Simulation summary

shorted MIM capacitor with a wurtzite Al₀.₆₇Sc₀.₃₃N(0001) dielectric and Al(111) electrodes, 8 cation planes thick, ordered alloy with zigzag chains of the rarer cation, fcc Al strained to fit the film, abrupt single-domain model, with 1/3 H added for each outermost cation at its top interface, polarized away from the top interface by LDA on r²SCAN+rVV10 geometries (remark: not checked against measurements; an electrode reconstructed; an electrode reconstructed in the reference capacitor) → n-type Schottky barrier shift at the top interface with respect to the stoichiometric case 0.05 eV
short-circuited Ru(0001)/Pca2_1-Hf₀.₅Zr₀.₅O₂(111)/Ru(0001) heterostructure, d = 6 cation planes, ordered cation sublattice, hcp Ru strained to be commensurate with the film, one domain, abrupt junctions, P referred to cubic fluorite, added O to outermost cation ratio of 1/2 at the top junction, P↓ (away from the top) by RPBE on r²SCAN+rVV10 geometries (remark: not checked against measurements) → n-type Schottky barrier shift at the top interface with respect to the stoichiometric case 0.45 eV
a shorted capacitor of polar (Pca21) Hf0.5Zr0.5O2 (001) between Mo(110) electrodes, 8 cation planes thick, ordered alloy, bcc Mo strained to fit the film, abrupt single-domain model, polarization counted from cubic fluorite, with 1/2 O added and 1/2 H added for each outermost cation at its top interface, polarized away from the top interface by RPBE on r²SCAN+rVV10 geometries (remark: not checked against measurements) → n-type Schottky barrier shift at the top interface with respect to the stoichiometric case 0.17 eV